formula, symmetry, case, method, remark, result, measured
trigonal BiTaS2Se2, "P3m1, trigonal", at 3 GPa, r²SCAN+rVV10, -, DOS near E_F (about ±0.2 eV) 0.654 states/eV per atom, -
ReSSe, -, atomically thin sheet, PBEsol, -, DOS near E_F (about ±0.2 eV) 0.550 states/eV per atom; average in-plane Young's modulus of the sheet 125.7 N/m, -
EuGe2-type CaSi2, "P-3m1, trigonal", -, PBEsol, -, DOS near E_F (about ±0.2 eV) 0.199 states/eV per atom; average Fermi velocity 6.477 10⁵ m/s, -
orthorhombic Pd2Ag, "Cmcm, orthorhombic", at 8 GPa, r²SCAN+rVV10, -, DOS near E_F (about ±0.2 eV) 0.751 states/eV per atom, -
hexagonal WTa2N3, "P-6m2, hexagonal", on the lattice of WMo2N3, rSCAN, -, DOS near E_F (about ±0.2 eV) 0.327 states/eV per atom, -
Pb2CGe, R3m, on the lattice of Sn2CGe, r2SCAN, -, DOS near E_F (about ±0.2 eV) 0.187 states/eV per atom; average Fermi velocity 5.511 10⁵ m/s, -
tetragonal PbSi9, "I-4m2, tetragonal", -, GFN1-xTB (tight binding), -, DOS near E_F (about ±0.2 eV) 0.184 states/eV per atom, -
WReS2Se2, P3m1, -, rSCAN, -, DOS near E_F (about ±0.2 eV) 0.490 states/eV per atom, -
TaWTe4, -, atomically thin sheet, r2SCAN, -, DOS near E_F (about ±0.2 eV) 0.569 states/eV per atom, -
Co2Ag2AlAs, P3m1, -, PBEsol, -, DOS near E_F (about ±0.2 eV) 0.754 states/eV per atom, -
half-Heusler NiMnSb, -, at 5 GPa, PBE, -, DOS near E_F (about ±0.2 eV) 0.244 states/eV per atom; average Fermi velocity 8.100 10⁵ m/s; spin polarization near the Fermi level 85.12 %; max. atomic spin moment m_s 3.499 μ_B, "NiMnSb (half-Heusler, F-43m) at ambient pressure: ordered moment 3.85 μB (for Mn, spin moment only, XMCD sum rules)"
face-centered cubic Ag, -, -, PBEsol, -, DOS near E_F (about ±0.2 eV) 0.276 states/eV per atom; average Fermi velocity 13.87 10⁵ m/s, -
orthorhombic MnS2, "Pnnm, orthorhombic", +4.5% biaxial strain in the (001) plane, r2SCAN, doubtful, DOS near E_F (about ±0.2 eV) 0.476 states/eV per atom, -
cubic CaLaAl2O6, "Fm-3m, cubic", -, optB88-vdW, -, DOS near E_F (about ±0.2 eV) 0.500 states/eV per atom, -
orthorhombic Ba2Ir2N3F3, "Fmm2, orthorhombic", -, LDA, -, DOS near E_F (about ±0.2 eV) 0.386 states/eV per atom, -
CoSi2, P6/mmm, -, WC, -, DOS near E_F (about ±0.2 eV) 0.991 states/eV per atom; average Fermi velocity 3.602 10⁵ m/s; max. atomic spin moment m_s 0.000 μ_B, -